Computed values

| Compound | System | Theory | Remark | Result |
|---|---|---|---|---|
| bare monoclinic ZrO2(-111) | one impact of a neutral 25 eV Ar atom, incident along the normal, aimed at a point 0.1 Å from the highest Zr atom, on a line that passes 1.71 Å from O at the top and 0.10 Å from Zr 0.9 Å below the top, slab at 0 K | RPBE on r2SCAN geometries | not checked against measurements; one trajectory, not a mean; too near zero to tell its sign | lasting energy change (of the relaxed slab and whatever left it, at rest, over the untouched slab and the free projectile) -0.14 eV |
| clean Si(100)-p(2×2) asymmetric-dimer surface after addition of 8.5 F/nm² | one impact of a neutral 25 eV Ar atom, incident along the normal, aimed at a point 0.1 Å from the highest Si atom, on a line that passes 0.78 Å from F 1.4 Å above the top and 0.10 Å from Si at the top, slab at 0 K | PBEsol on r2SCAN geometries | not checked against measurements; one trajectory, not a mean | lasting energy change (of the relaxed slab and whatever left it, at rest, over the untouched slab and the free projectile) 3.14 eV |
| bare W(110) | one impact of a neutral 75 eV Ar atom, incident along the normal, aimed at a point 0.1 Å from the highest W atom, on a line that passes 0.10 Å from W at the top and 1.48 Å from W 2.1 Å below the top, slab at 0 K | r2SCAN+rVV10 on r2SCAN geometries | not checked against measurements; a longer run might end differently; one trajectory, not a mean | lasting energy change (of the relaxed slab and whatever left it, at rest, over the untouched slab and the free projectile) 4.94 eV |
| Cl-covered GaN(0001), θ = 0.75 per top Ga atom | one impact of a neutral 25 eV Ar atom, incident along the normal, aimed at a point 0.1 Å from the highest atom, which is Cl, on a line that passes 0.13 Å from Cl 2.1 Å above the top and 0.40 Å from Ga at the top, slab at 0 K | r2SCAN+rVV10 on r2SCAN geometries | not checked against measurements; one trajectory, not a mean; too near zero to tell its sign | lasting energy change (of the relaxed slab and whatever left it, at rest, over the untouched slab and the free projectile) 0.02 eV |
| a-SiO₂ bearing 4.1 Si–CH₃ groups per nm² | one impact of a neutral 15 eV Ar atom, incident along the normal, on a line that passes 0.98 Å from H 1.2 Å above the top and 1.54 Å from H 1.4 Å above the top, slab at 0 K | RPBE on r2SCAN geometries | not checked against measurements; a longer run might end differently; one trajectory, not a mean; a learned potential made the glass; too near zero to tell its sign | lasting energy change (of the relaxed slab holding the Ar and whatever left it, at rest, over the untouched slab and the free projectile) 0.16 eV |